{"formula": "atomic P adlayer on Al-terminated RuAl(100)", "case": "slab cell with a surface area of 1.07 nm²", "xc": "rev-vdW-DF2", "eΦ at an adsorbate coverage of 9.3 per nm² [eV]": 5.07, "average net Bader charge on each adsorbate at 9.3 nm^-2 [e]": -0.94, "eΦ at an adsorbate coverage of 11.2 per nm² [eV]": 4.91, "average net Bader charge on each adsorbate at 11.2 nm^-2 [e]": -0.82, "eΦ at an adsorbate coverage of 13.0 per nm² [eV]": 4.90, "average net Bader charge on each adsorbate at 13.0 nm^-2 [e]": -0.58}
{"formula": "gaseous W(O)H", "case": "name: hydridooxotungsten", "xc": "r²SCAN-D4//ωB97X-D3(BJ)", "remark": "the doublet is spin-contaminated, so the true gap may differ much", "electronic energy difference E(doublet) − E(quartet) [eV]": 0.24}
{"formula": "OH-terminated amorphous Al2O3 (7.2 OH nm⁻²)", "case": "reaction O-H* + Hf(NMe2)4 → O-Hf(NMe2)3* + HNMe2 (Hf(NMe2)4 = tetrakis(dimethylamido)hafnium) at a full inhibitor layer of acetylacetone (enol) (bound by Hacac + OH* → C5H7O2* + H2O; 3.6 per nm²), surface cell area 1.11 nm², p = 10 Pa", "xc": "transition-state theory on HSE06-D3(BJ)//r²SCAN+rVV10", "remark": "not checked against measurements; from a constrained structure, not a true saddle; one patch of a glass that a learned potential made; the slab has a lower form; with estimated vibrations", "Arrhenius activation energy at 250 °C, relative to the adsorbed state [eV]": 2.06, "base-10 logarithm of the unimolecular rate constant from the adsorbed state in s⁻¹ at 250 °C": -6.7, "lg of the reactive collision probability at the surface at 250 °C": -23.0}
{"formula": "TiSi2", "sg": "Fddd", "case": "dissolved Li, rich limits set by the pure elements or spontaneous vacancies, ignoring other compounds", "xc": "r2SCAN meta-GGA", "remark": "not checked against measurements", "equilibrium activation energy for diffusion by the interstitial mechanism, relative to its most stable site (Ti-rich limit) [eV]": 2.12, "equilibrium activation energy for diffusion by the interstitial mechanism, relative to its most stable site (Si-rich limit) [eV]": 1.60}
{"formula": "N vacancy near the interface of Si3N4 on polar Al0.25Ga0.75N surfaces", "case": "amorphous Si3N4 on Al0.25Ga0.75N(000-1) (N face), interface no. 2, 1.4 Å from the interface into the Si3N4, site with 3 Si nearest neighbours", "xc": "HSE06 hybrid DFT", "remark": "one site in one model; a metastable level; not converged with the cell's size; this method missed its lab check; includes rebonding", "defect level above the Al0.25Ga0.75N VBM for a change of charge from 0 to -1 with atoms frozen in the initial-state geometry [eV]": 4.29, "reorganisation energy released in charge state -1 after vertical charge transition from 0 [eV]": 1.88, "defect level above the Al0.25Ga0.75N VBM for a change of charge from -1 to 0 with atoms frozen in the initial-state geometry [eV]": 1.06, "reorganisation energy released in charge state 0 after vertical charge transition from -1 [eV]": 1.35, "ΔQ (0/-1) [amu^½ Å]": 7.0}
{"formula": "Ca3Al2Si2", "sg": "Immm", "case": "structure optimized with r2SCAN, axes chosen so that c > b > a", "xc": "PBEsol + Boltzmann transport with a constant mean free path", "remark": "the same calculation in r2SCAN missed its lab check; so anisotropic that a polycrystal's value can lie far from the mean", "apparent charge-carrier density from the modulus of the mean Hall constant at 295 K [×10²² cm⁻³]": 4.34, "μH/λ at 295 K (mean free path λ in nm) [cm²/(V s)]": 0.389}
{"formula": "Si", "case": "Ge_Si–N_Si center, charge 0, spin 1/2, about C3v symmetry, nucleus: Si with 4 Si at 2.35 to 2.36 Å, 5.86 Å from the atom with the most spin, mean of 3 alike", "xc": "DD-PBE0 on HSE06 geometries", "remark": "sensitive to the k-mesh", "local spin population from Voronoi analysis [electrons]": 0.019}
{"formula": "clean (110)-oriented NiAl surface", "case": "surface Al atom (bonded to 6 Ni and 4 Al, and to C of the adsorbate; level with the adsorbate-free surface's top heavy atom; one of 2 alike) beside intact adsorbed CF, 1.08 nm⁻² coverage", "xc": "r²SCAN+rVV10", "remark": "at best metastable, as a reacted form is lower", "length of the shortest aluminum–nickel bond [Å]": 2.48, "max. Al-Ni bond distance [Å]": 2.59, "shortest Al–Al bond length [Å]": 2.86, "longest Al–Al bond length [Å]": 2.95, "Al–C bond length to the adsorbate [Å]": 2.16}
{"formula": "a free-standing (001) film of 8 cation layers cut from polar orthorhombic (Pca21) Hf0.5Zr0.5O2", "case": "polar axis c, Hf and Zr in alternate planes, in-plane lattice relaxed, with areas as cut, bare, faces named by its polarization as cut", "xc": "r²SCAN on r²SCAN+rVV10 geometries", "remark": "not checked against measurements; the film left that phase as it relaxed, and what it became depends on the search", "surface excess energy per unit area relative to the parent crystal, averaged over both sides [J/m^2]": 1.056, "energy with respect to the bulk monoclinic (P21/c) phase [meV per cation]": 273.2, "E_vac(P+ face) − E_vac(P− face) [eV]": 0.01}
{"formula": "peroxo defect of charge +2 arising from hole self-trapping in noncrystalline Ga-Zn oxide (Ga:Zn molar ratio 2:1)", "case": "on atoms at most a few Å from an O site at the VB maximum, starting bond distances to Ga/Zn/Zn = 1.85/1.91/1.94 Å, EC − EF = 0, ref. perfect film", "xc": "DD-PBE0", "remark": "a learned potential made the glass; not checked against measurements, and a related check on crystals missed; one site in one model", "formation energy at charge +2 [eV]": 6.68}
{"formula": "SiC", "sg": "F-43m", "case": "substitutional C on the Si site at the (111) extrinsic stacking fault, q = 0", "xc": "r2SCAN meta-GGA", "remark": "not checked against measurements", "segregation energy at the site closest to the fault plane (negative = bound) [eV]": -0.007, "ΔE_seg (most favorable site near the fault, negative = segregation favored) [eV]": -0.018, "Δγ per 1% of sites (dilute random solution estimate) [mJ/m²]": -0.9}
{"formula": "Si–O bond cleavage in SiH2(OSiH3)–OSiH3 (HSQ cluster model) by OH⁻ in aqueous solution", "case": "3 additional explicit H₂O, etchant at 1 mol L⁻¹, associative reaction path", "xc": "r²SCAN-D4/SMD//B3LYP-D4", "remark": "this method missed its lab check; the change with temperature is unreliable", "log10 of the per-bond transition state theory rate in s⁻¹ at 80 °C in 1 M etchant": 6.0}
{"formula": "the gas-phase dissociative ionization e⁻ + Mg(NMe2) → Mg⁺ + NMe2 + 2 e⁻", "xc": "PBE0-D3(BJ)//ωB97X-D3(BJ)", "remark": "not checked against measurements", "thermodynamic energy threshold E_thr at 0 K [eV]": 8.80}
{"formula": "a-InGaZnO4 (cooling rate 270 K/ps)", "case": "In atom (bonded to 5 O; to 6 O without the defect; 2.79 Å from the defect) at an O vacancy holding one H (charge +1; as H on metal; the missing O was bonded to 2 In, 1 Ga and 1 Zn; nearest metals In at 2.0 Å, Zn at 2.2 Å, In at 2.8 Å, Ga at 3.3 Å and Ga at 3.5 Å)", "xc": "r2SCAN meta-GGA", "remark": "such values missed their lab check, which had only other elements; a learned potential made the glass; includes a lasting rearrangement of the glass", "C_Q (e²qQ/h) of ¹¹⁵In [MHz]": -122, "EFG tensor asymmetry": 0.86}
{"formula": "bare W(110)", "case": "tris(tert-butoxy)(hydroxy)silane adsorbed, 1.13 nm² cell", "xc": "r²SCAN+rVV10", "remark": "crowded by its periodic images; the adsorbed molecule has a nearly broken bond", "molecular ΔE_ads (negative for binding) [eV]": -2.05}
{"formula": "aqueous-phase scission of the Si-C linkage by OH⁻ in the Si(OH)3-CH3 cluster representing an organosilicate low-κ dielectric", "case": "3 additional explicit H₂O, etchant at 1 mol L⁻¹, associative reaction path", "xc": "ωB97M-V/C-PCM//B3LYP-D4", "remark": "this method missed its lab check", "Gibbs free energy of the reactant complex relative to the separated reactants at 25 °C [kJ mol⁻¹]": -3.8, "activation free energy from the separated reactants to the first transition state (Si–O bond formation) at 25 °C [kJ mol⁻¹]": 47.3, "ΔG(separated reactants → intermediate adduct) at 25 °C [kJ mol⁻¹]": 35.4, "G(TS2) − ΣG(isolated reactants) for Si–C bond breaking with H transfer at 25 °C [kJ mol⁻¹]": 113.8, "relative Gibbs energy of the post-reaction complex (25 °C, separated reactants as zero) [kJ mol⁻¹]": -97.5}